the reaction Ru(C2H5)Cp(CO)2* → Ru(C2H4)Cp(CO)2* + H* on Ru(10-15) precovered with 4.1 C2H5 per nm² (1.69 nm² cell) was studied in r2SCAN+rVV10//rev-vdW-DF2 (remark: the same calculation in rev-vdW-DF2 missed its lab check on clean surfaces' barriers; any barrier to entering the layer is left out), where its energy of the transition state relative to the gas-phase reactant equals -1.37 eV.

Within r2SCAN+rVV10//rev-vdW-DF2, the reaction Co(EtCp)2* → Co(cyclo[C(CHCH3)CHCHCHCH])(EtCp)* + H* on Si-terminated CoSi2(111) precovered with 4.7 I per nm² (cell cross-section 1.49 nm^2) (remark: the same calculation in rev-vdW-DF2 missed its lab check on clean surfaces' barriers) is found to have an energy of the transition state relative to the gas-phase reactant of -0.25 eV and an energy of the transition state less that on the clean surface, both relative to the gas of 0.37 eV.

Within rev-vdW-DF2, H<sub>2</sub>O<sub>2</sub>* → OOH* + H*, Ir(111), 2.5 Me-amd nm⁻² precoverage (1.61 nm² cell, Me-amd: N,N'-dimethylacetamidinate) (remark: this method missed its lab check on clean surfaces' barriers; any barrier to entering the layer is left out) is found to have an energy of the transition state relative to the gas-phase reactant of -0.45 eV.

the reaction Mo((CH3)3CN)2(N(CH3)2)2* → Mo((CH3)3CN)2(CH3NCH2)(N(CH3)2)* + H* on Mo(321) precovered with 1.8 (CH3)3CN per nm² (1.67 nm² cell) was studied in optB88-vdW//rev-vdW-DF2 (remark: the same calculation in rev-vdW-DF2 missed its lab check on clean surfaces' barriers), where its energy of the transition state relative to the gas-phase reactant equals -3.13 eV.